Calculated properties

Hf₂ZrC₂ (space group Immm) by PET-MAD-S 1.6 (machine-learned potential) -> bulk modulus B0 143 GPa